First-principles data

ωB97X-D3(BJ) run on gaseous MgCl(NEt2)⁺, doublet, cation of: chloro(diethylamido)magnesium finished: Mg-Cl internuclear distance = 2.134 Å, Mg-N internuclear distance = 2.033 Å, Cl–Mg–N angle = 179 deg
ωB97M-V//PBE0-D3(BJ) run on gas-phase reaction CF3 → CF2 + F finished: bond dissociation enthalpy (BDE) at 298 K = 344.9 kJ/mol, Gibbs free energy change of the reaction at 298 K and 1 bar = 305 kJ/mol, Gibbs free energy change of the reaction at 500 K and 1 bar = 277 kJ/mol, Gibbs free energy change of the reaction at 700 K and 1 bar = 249 kJ/mol
r2SCAN+rVV10 run on wurtzite-type Al0.67Sc0.33N with lanthanum substituted on 16.7% of the cation sites, stress-free, one quasi-random Al24Sc16La8N48 cell finished: mean Z*⊥(Al), perpendicular to c = 2.68 e, mean transverse (Born) effective charge Z*T of Al for displacement and polarization along c = 2.70 e, mean Z*⊥(Sc), perpendicular to c = 3.08 e, mean transverse (Born) effective charge Z*T of Sc for displacement and polarization along c = 3.39 e, mean Z*⊥(La), perpendicular to c = 3.91 e, mean transverse (Born) effective charge Z*T of La for displacement and polarization along c = 3.89 e
a collision-limit estimate on r2SCAN-D4//PBE0-D3(BJ) run on the gas-phase reaction [Ti(NHMe)4]2 → 2 Ti(NHMe)4 (remark: not checked against measurements; at the collision or kT/h limit) finished: upper limit of log10 k∞ (k∞ in s⁻¹) at 300 °C = 13.1, upper limit of log10 k∞ (k∞ in s⁻¹) at 400 °C = 13.1
rev-vdW-DF2//r2SCAN+rVV10 run on pristine Pt(111) surface, reaction SiMe3* → SiMe2* + Me* (further dissociation; following SiMe3(NMe2) → SiMe3* + NMe2*; the grafted Si is bonded to one Pt of the surface), 1.07 nm² cell (remark: not checked against measurements; its electronic state is in doubt; the initial surface has a lower form) finished: reaction energy = 0.14 eV, ΔE to the best-site product found = -0.48 eV
rev-vdW-DF2 run on tailed-C7 adsorbed on Ru(10-15), tailed-C7: a ring of six bare carbon atoms with a seventh on it (remark: this method missed its lab check) finished: formation energy referenced to gas-phase CH4 and H2 = 10.33 eV
r2SCAN+rVV10 run on In4AsP3 [P-43m], Cl on P's site, an ordered alloy finished: Bader charge of the Cl atom in charge state +2 = -0.69 e, Bader charge of the Cl atom in charge state 0 = -0.73 e
PBEsol (partly with r2SCAN force constants) + T-matrix and Boltzmann transport run on alpha-Ga2O3 [R-3c], vacancy on O's site, charge +2, no free-carrier scattering, 1e20 defects/cm³, averaged over directions (remark: the same calculation in r2SCAN missed its lab check on dopants that give free carriers; the defect's scattering is probably a little low; the change in the bonds probably reaches beyond the atoms calculated; a lower structure may have been missed; this charge state may not be the stable one) finished: κ_lat(200 K) = 20.3 W m-1 K-1, κ_lat(400 K) = 9.76 W m-1 K-1, κ_lat(600 K) = 6.61 W m-1 K-1
r2SCAN-D4//ωB97X-D3(BJ) run on the gas-phase dissociative ionization e⁻ + RuH2F2 → RuHF2⁺ + H + 2 e⁻ (remark: not checked against measurements) finished: thermochemical reaction threshold ΔE(0 K) = 12.84 eV
transition-state theory on rev-vdW-DF2//r2SCAN+rVV10 run on OH-terminated amorphous Al2O3 (7.2 OH nm⁻²), reaction O-H* + AlMe3 → O-AlMe2* + CH4 (AlMe3 = trimethylaluminium) at a full inhibitor layer of (dimethylamino)trimethylsilane (bound by SiMe3(NMe2) + H* → SiC3H9* + C2H7N; 2.7 per nm²), less one molecule per cell,, 1.11 nm² cell, gas at 10 Pa (remark: not checked against measurements; one patch of a glass that a learned potential made; the slab has a lower form; with estimated vibrations) finished: log10 of the site-normalised net rate (s⁻¹) at 150 °C, parallel reactions not considered = 4.5, log10 of the site-normalised net rate (s⁻¹) at 250 °C, parallel reactions not considered = 4.4, log10 of the site-normalised net rate (s⁻¹) at 350 °C, parallel reactions not considered = 4.4
harmonic transition-state theory on r2SCAN+rVV10//rev-vdW-DF2 run on reaction WH2(cyclo[CCHCHCHCH])(Cp)* → WH2(Cp)* + cyclo[CCHCHCHCH]* on W(110) (remark: the same calculation in rev-vdW-DF2 missed its lab check on barriers) finished: log10(k1/s⁻¹), forward step, T = 200 °C = 1.4, log10(k1/s⁻¹), forward step, T = 300 °C = 3.5, log10(k1/s⁻¹), forward step, T = 400 °C = 5.0, log₁₀(k_−1/s⁻¹), reverse step, per site with θ = 1 for each reacting adsorbate, T = 300 °C = 2.6
CCSD(T)//PBE0-D3(BJ) run on gas-phase reaction WF5(hmds) → WF5 + hmds, hmds: bis(trimethylsilyl)amido (remark: not checked against measurements) finished: bond dissociation enthalpy (BDE) at 298 K = 367.5 kJ/mol
ωB97M-V//ωB97X-D3(BJ) run on gaseous GaMe(hfac)⁻, triplet, anion of: (hexafluoroacetylacetonato)(methyl)gallium (remark: the singlet is spin-contaminated, so the true gap is probably about twice this; a ground state's spin is unsure) finished: ΔE_elec(singlet − triplet) = 0.02 eV
r2SCAN+rVV10 run on one Sr atom on suspended graphene bearing a triple-vacancy defect, at the transition state for passing through (remark: the saddle is unconfirmed) finished: perpendicular distance from the mid-plane of the sheet = 0.21 Å, Sr Bader charge = 1.43 e, m_Hirshfeld(Sr) = 0.10 μ_B, spin moment of the whole cell (N↑ − N↓) = 2 μ_B, shortest strontium–carbon distance = 2.21 Å, deformation energy, E_def, of the 2D sheet = 2.80 eV
HSE06 on r2SCAN geometries run on amorphous oxide of In and Zn in the atomic ratio 1:5, O atom (bonded to 1 In and 3 Zn; 3.03 Å from the defect) at an O vacancy holding one H (charge +1; as H on metal; the missing O was bonded to 1 In and 4 Zn; nearest metals Zn at 1.8 Å, Zn at 2.2 Å, In at 2.2 Å, Zn at 2.6 Å and Zn at 2.7 Å) (remark: such values missed their lab check; a learned potential made the glass) finished: oxygen-17 quadrupolar coupling C_Q = 1.96 MHz
r2SCAN on r2SCAN+rVV10 geometries run on dried amorphous SiO2, with strained, exposed Si and 1.4 free OH per nm², I atom (bonded to Hf; one of 4 alike) of intact adsorbed HfI4, coverage 0.69 per nm² (remark: one small patch, and a learned potential made the glass; the surface is metastable, as it has a lower form; at best metastable, as a reacted form is lower) finished: ground-state QTAIM charge of I = -0.47 e, Bader charge on I in the core-hole state, including the charge of the hole = 0.14 e, core-hole-induced increase in the adsorbate's Bader electron count (overestimates CT) = 0.09, initial-state ΔBE(I 3d5/2) range across like atoms (max − min) = 0.24 eV